DFT results

Q: What does LDA give for monoclinic ordered Al1.5In0.5SiS in C2 (remark: doubtful: it includes the strain energy of another functional's geometry)?
A: The excess enthalpy over a mechanical mixture of I-42d Al2SiS and I-42d In2SiS is -4.714 meV per atom.